First-principles data

monoclinic MoCrGe₂S₂ (P2/m, monoclinic), biaxially strained by +1.5% in the (001) plane / GGA-PBEsol / magnetic moment: 0.00 μ_B/atom
MoSnS₂Se₂, 2D sheet / rev-vdW-DF2 / work function: 5.50 eV